Simulation summary

TaAs (Fm-3m) / MACE-MPA-0 (machine-learned potential) / total energy with respect to the I41md structure 531.9 meV/atom
hexagonal niobium phosphide (P6_3/mmc), starting prototype: wurtzite / PET-OMAD-S (machine-learned potential) / total energy with respect to the I41md structure 502.4 meV/atom